First-principles data

With r2SCAN+U+rVV10, we obtain for Rb2MnSnCl6 in Fm-3m a formation energy per atom of -1.74 eV/atom.
Calculations on Cs2Au2Tl in No. 15 with r2SCAN meta-GGA yield a formation energy per atom of -0.28 eV/atom.
With r2SCAN meta-GGA, we obtain for Ni6AgAl in No. 123 a formation energy per atom of -0.06 eV/atom.
With r2SCAN meta-GGA, we obtain for CaRh2Zn3 in No. 191 a formation energy per atom of -0.50 eV/atom.
With r2SCAN meta-GGA, we obtain for Hf2V3Ru in No. 194 a formation energy per atom of -0.32 eV/atom.
With r2SCAN+U, we obtain for Co2O3 in Pbcn a formation energy per atom of -1.13 eV/atom.
Calculations on Pd2NbAl in P4/mmm with r2SCAN meta-GGA yield a formation energy per atom of -0.62 eV/atom.
Calculations on BaMo6Te8 in No. 148 with r2SCAN+rVV10 yield a formation energy per atom of -0.51 eV/atom.
Calculations on C4H15N9O12 in P-1 with r2SCAN+rVV10 yield a formation energy per atom of -0.29 eV/atom.
Calculations on SrNiIn2 in No. 63 with r2SCAN meta-GGA yield a formation energy per atom of -0.38 eV/atom.
With r2SCAN+rVV10, we obtain for C11H9N5OS in No. 2 a formation energy per atom of 0.01 eV/atom.
With r2SCAN+rVV10, we obtain for Na4UTe5 in No. 87 a formation energy per atom of -0.93 eV/atom.
With r2SCAN meta-GGA, we obtain for Zr2PdN in No. 63 a formation energy per atom of -1.28 eV/atom.
Calculations on Cs2NaCmCl6 in Fm-3m with r2SCAN+rVV10 yield a formation energy per atom of -2.47 eV/atom.
With r2SCAN+U, we obtain for SrCa7Co6Fe2O24 in Amm2 a formation energy per atom of -1.96 eV/atom.
Calculations on BaUON2 in P4/mmm with r2SCAN meta-GGA yield a formation energy per atom of -2.12 eV/atom.
Calculations on PaSbH2 in No. 166 with r2SCAN meta-GGA yield a formation energy per atom of -0.51 eV/atom.
With r2SCAN meta-GGA, we obtain for V3Ni4Pt in No. 139 a formation energy per atom of -0.24 eV/atom.
Calculations on Sr2PbSnO6 in No. 14 with r2SCAN meta-GGA yield a formation energy per atom of -2.20 eV/atom.
With r2SCAN meta-GGA, we obtain for Hf2CrAl3 in No. 194 a formation energy per atom of -0.42 eV/atom.
Calculations on SrCaAgIn in F-43m with r2SCAN meta-GGA yield a formation energy per atom of -0.37 eV/atom.
With r2SCAN meta-GGA, we obtain for ordered Hf0.75Ti0.25 in No. 194 a formation energy per atom of 0.03 eV/atom.
Calculations on SrIn3 in No. 194 with r2SCAN meta-GGA yield a formation energy per atom of -0.43 eV/atom.
With r2SCAN meta-GGA, we obtain for La2MgSn in No. 123 a formation energy per atom of -0.53 eV/atom.
Calculations on CoP2O7 in No. 2 with r2SCAN+U yield a formation energy per atom of -1.87 eV/atom.
Calculations on Sr2Pt2In3Sn in No. 8 with r2SCAN meta-GGA yield a formation energy per atom of -0.80 eV/atom.
Calculations on Cs2CaYbBi2 in No. 115 with r2SCAN+rVV10 yield a formation energy per atom of -0.88 eV/atom.
Calculations on Pd7Bi in No. 225 with r2SCAN meta-GGA yield a formation energy per atom of -0.14 eV/atom.
With r2SCAN meta-GGA, we obtain for Y4Rh2IrCu in P4/mmm a formation energy per atom of -0.71 eV/atom.
Calculations on MnFe2Ru in No. 139 with r2SCAN meta-GGA yield a formation energy per atom of 0.05 eV/atom.
Calculations on Ba6Pt2IBr3 in C2/m with r2SCAN+rVV10 yield a formation energy per atom of -1.55 eV/atom.
With r2SCAN+rVV10, we obtain for NaEuCl4 in No. 13 a formation energy per atom of -2.25 eV/atom.